First-principles data

| Compound | Symmetry | System | Method | Remark | Result |
|---|---|---|---|---|---|
| Hf3Ge3N8 | R-3m, no. 166 | - | DD-r²SCANH | - | calculated energy gap 2.7 eV |
| Ti3GeN4O2 | P1, no. 1 | - | DFT (r2SCAN) | - | frequency of the highest optical mode at Γ in the computed cell 895.2 1/cm; formation energy referenced to the Cmc21 phases of Ge2N2O and Ti2N2O 29.74 meV/atom |
| Al3W3Nb2TaTi3 | Imm2, no. 44 | -1% (001) biaxial strain | DFT (r2SCAN) | without LO-TO splitting | highest-frequency Γ mode without LO–TO splitting 347 1/cm |
| Al4GaP2N3 | C2, no. 5 | - | HISS+SOC | - | calculated direct band gap 2.985 eV |